{"formula": "Ho₄Na₅Si₄O₁₆F", "sg": "I4̄, No. 82", "xc": "r²SCAN", "hole effective mass in the ab plane [m_0]": 20, "m_h* along c [m_0]": 4.5}
{"formula": "pyridine iodine monochloride", "sg": "P2₁/m, No. 11", "xc": "r2SCAN+rVV10", "effective hole mass along a direction 14° from the a axis [m_0]": 3.8, "effective mass of holes in the b direction [m_0]": 7.3, "hole effective mass at 14° from the normal to the ab plane [m_0]": 19}